1. gas-phase dissociative electron attachment e⁻ + CH2C≡CH → C2H + CH2⁻, parent molecule: propargyl radical: CCSD(T)//ωB97X-D3(BJ) (remark: not checked against measurements) thermochemical threshold at 0 K 5.56 eV
2. amorphous In-Ga-Zn-O (In:Ga:Zn = 5:1:3), O atom (bonded to 1 Ga and 2 Zn; 2.67 Å from the defect) at an O vacancy holding two H (charge 0; as two H on metals; the missing O was bonded to 2 In and 1 Zn; nearest metals In at 2.1 Å, In at 2.1 Å, Zn at 2.2 Å, In at 3.2 Å and Zn at 3.2 Å): HSE06 on r²SCAN geometries (remark: such values missed their lab check; a learned potential made the glass) ¹⁷O quadrupole coupling constant (C_Q) 5.35 MHz
3. Mo monomer on Co(0001) with a quarter of the first-layer atoms replaced by Ru: RPBE (remark: the added element's arrangement is assumed) shortest interatomic distance to Co at the top of the lowest hopping barrier 2.19 Å, height h at the TS of the most favorable hop, above the top atom of the clean surface 1.69 Å, q_Bader at the saddle point of the easiest hop 0.41 e, size of the adatom's Hirshfeld spin moment at the activated state of the easiest hop 1.00 Bohr magnetons
4. amorphous Al₂O₃ film surface with an areal OH density of 7.2/nm², MoF6 adsorbed on a full inhibitor layer of bis(dimethylamino)dimethylsilane (bound by SiMe2(NMe2)2 + H* → SiC4H12N* + C2H7N; 1.8 per nm²), less one molecule per cell,, 1.11 nm² cell, gas at 10 Pa: transition-state theory on r²SCAN+rVV10 (remark: not checked against measurements; one patch of a glass that a learned potential made; the slab has a lower form; with estimated vibrations) log10 θ_mol,eq (fractional, non-reactive) at 400 °C -4.8
5. conversion of adsorbed CHCC and adsorbed oxygen into adsorbed CCC and adsorbed OH on Mo(111): harmonic transition-state theory on RPBE//rev-vdW-DF2 log10 of the forward rate constant in s⁻¹ at 200 °C, per site at unit coverages 0.2, log10 of the forward rate constant in s⁻¹ at 300 °C, per site at unit coverages 2.5, log10 of the forward rate constant in s⁻¹ at 400 °C, per site at unit coverages 4.1, log10(k_rev/s⁻¹) at 300 °C, per site at unit coverages 11.1
6. NbRh3 (Pm-3m), r2SCAN structure: LAK specific Sharvin conductance, (001) plane 0.805 ×10¹⁵ S/m², specific Sharvin conductance, (110) plane 0.772 ×10¹⁵ S/m², specific Sharvin conductance, (111) plane 0.781 ×10¹⁵ S/m²
7. H-covered Si(001)-2×1, with its top two layers of Ge, reaction H* + H* → H2(g) (recombinative desorption) with one atom from each of two neighbouring top atoms that aren't dimerised (GeH-H and GeH-H), 2.36 nm² cell: HSE06-D3(BJ)//r²SCAN+rVV10 (remark: not checked against measurements) reaction energy to the separated products -0.01 eV, E_rxn, adsorbed final state, no desorption -0.07 eV, energy of desorption of the gaseous product 0.06 eV
8. bare RuAl(110), surface Ru atom (bonded to 6 Al and 4 Ru, and to Cl and W of the adsorbate; 0.2 Å above the adsorbate-free surface's top heavy atom; one of 2 alike) beside intact adsorbed WOCl4, coverage 1.00 per nm²: RPBE ΔSCF on r²SCAN+rVV10 geometries (remark: its lab check passed, but had no case like this; at best metastable, as a reacted form is lower) XPS chemical shift of Ru 3d5/2 from the substrate component 0.25 eV